{"formula": "MnPt5", "sg": "Cmmm", "case": "+2% biaxial strain in the (010) plane", "xc": "HISS", "remark": "doubtful", "cell volume per atom [A^3/atom]": 15}
{"formula": "CrAlSe3", "sg": "Cmc21", "xc": "LDA", "magnetic moment per atom [μ_B/atom]": 0.6}
{"formula": "Y2SiMoO8", "sg": "I-4", "case": "-1.2% biaxial strain in the (001) plane", "xc": "SevenNet-0+D3(BJ) (machine-learned potential)", "cell volume per atom [A^3/atom]": 12}
{"formula": "Cs2TeCl4I2", "sg": "I4/m", "xc": "PBEsol", "min. optical phonon freq. at Γ (imag. as negative) [cm-1]": 11.65, "mean clamped-ion dielectric constant": 4.357, "zero-frequency electronic refractive index (directional average)": 2.087, "linear birefringence (e-ray index minus o-ray index)": 0.341}
{"formula": "SrMgZn", "sg": "P4/nmm", "xc": "HISS", "cell volume per atom [A^3/atom]": 29}
{"formula": "GeSb2S2Te2", "sg": "R3m", "xc": "vdW-DF3-opt1", "min. optical phonon freq. at Γ (imag. as negative) [cm-1]": 33.91}
{"formula": "WMn2Ga", "sg": "Fm-3m", "xc": "LDA", "cell volume per atom [A^3/atom]": 12}
{"formula": "HgCl", "sg": "I4/mmm", "measured": "highest zone-centre phonon 270 cm⁻¹ (A1g symmetric Hg-Cl stretch, Raman)", "xc": "r²SCAN+D3(BJ)", "remark": "without LO-TO splitting", "highest-frequency Γ mode without LO–TO splitting [cm-1]": 266}
{"formula": "CsRbTeF6", "sg": "P3", "xc": "HSE06", "remark": "without LO-TO splitting", "highest-frequency Γ mode without LO–TO splitting [cm-1]": 542}
{"formula": "CdInAlTe4", "sg": "I-4", "xc": "PBEsol", "bulk elastic modulus [GPa]": 27}
{"formula": "NiPdCu8In2", "sg": "Immm", "xc": "PET-OMat-S (machine-learned potential)", "largest normal-mode wavenumber at the simulation cell's Brillouin-zone center [cm-1]": 234.5}
{"formula": "Ti3Mo2", "sg": "I4/mmm", "xc": "vdW-DF3-opt1", "average DOS within approximately ±0.2 eV of the Fermi level [states/eV per atom]": 1.601}
{"formula": "Zn5Cu3", "sg": "P4/mmm", "xc": "PBEsol", "elastic modulus C33 [GPa]": 126.8, "elastic modulus C44 [GPa]": 82.84, "Poisson's ratio (Voigt–Reuss–Hill average)": 0.373, "longitudinal wave speed c_L in a polycrystal [km s⁻¹]": 4.479, "speed of sound (shear waves, polycrystal) [km s⁻¹]": 2.018, "θ_D^el [K]": 290.6}
{"formula": "In3Al2GaSb6", "sg": "P31m", "case": "+0.75% biaxial strain in the (0001) plane", "xc": "r2SCAN", "min. optical phonon freq. at Γ (imag. as negative) [cm-1]": 38.72}
{"formula": "GaAl3N2P2", "sg": "Pm", "case": "+3% uniaxial strain along [001]", "xc": "MACE-MPA-0 (machine-learned potential)", "E_strain [meV atom⁻¹]": 5.596, "axial stress under uniaxial loading (tensile positive) [GPa]": 3.973}
{"formula": "BaRhPO6", "sg": "P312", "xc": "optPBE-vdW", "remark": "without LO-TO splitting", "highest-frequency Γ mode without LO–TO splitting [cm-1]": 708}